Simulation summary

When GeIn₂Te₄ (space group R-3m) is calculated with r2SCAN+rVV10, the average DOS within approximately ±0.2 eV of the Fermi level is 0.188 states/eV per atom.